Simulation summary

At the r²SCAN+rVV10 level, BiSn₂As [No. 166] shows a bulk modulus of 62 GPa. According to r2SCAN, CoZr₂Ge₂ [No. 12] has a bulk modulus of 147 GPa. According to r²SCAN+rVV10, PtSO4 [Ibam] has a bulk modulus of 65 GPa. At the r2SCAN level, Cu₃PdHf₂ [No. 99] shows a bulk modulus of 155 GPa. At the r2SCAN level, AlTa₂ [No. 141] shows a bulk modulus of 180 GPa. At the r2SCAN level, ZnPtYCa [No. 38] shows a bulk modulus of 66 GPa. At the r2SCAN level, Sn₃RhBa [No. 107] shows a bulk modulus of 68 GPa. According to r2SCAN, BaSr2Al5 [P63/mmc] has a bulk modulus of 41 GPa. At the r2SCAN level, WV₂Nb₂ [No. 63] shows a bulk modulus of 181 GPa. At the r2SCAN level, SnPd₄Sr₂As₃ [No. 115] shows a bulk modulus of 91 GPa. According to r2SCAN, Mg14ZrAl [Amm2] has a bulk modulus of 46 GPa. At the r2SCAN level, Ir₇Sc₄P₆ [No. 229] shows a bulk modulus of 206 GPa. According to r2SCAN, Ga₂PdMgCa [No. 44] has a bulk modulus of 66 GPa. At the r2SCAN level, Co4PdGa5 [P4/mmm] shows a bulk modulus of 178 GPa. According to r²SCAN+rVV10, Cs2Nb3O5Cl7 [C2/c] has a bulk modulus of 35 GPa. At the r2SCAN level, Al₄Ga₃Zn₄ [No. 38] shows a bulk modulus of 76 GPa. At the r²SCAN+rVV10 level, Y₅Sb₄Te [No. 87] shows a bulk modulus of 67 GPa. According to r2SCAN, UPr₂S₅ [No. 62] has a bulk modulus of 76 GPa. According to r2SCAN, Rh₄Sc₄Y₃ [No. 71] has a bulk modulus of 94 GPa. At the r2SCAN level, Mg2Pt2Zn3 [C2/m] shows a bulk modulus of 94 GPa. According to r2SCAN, Nb3AlB4 [Pmmm] has a bulk modulus of 235 GPa. According to r²SCAN+U, NiGaAlO4 [Imma] has a bulk modulus of 219 GPa. According to r2SCAN, Zn₅AgRh₄ [No. 123] has a bulk modulus of 168 GPa. According to r2SCAN, potassium tetrafluorozincate [No. 139] has a bulk modulus of 53 GPa.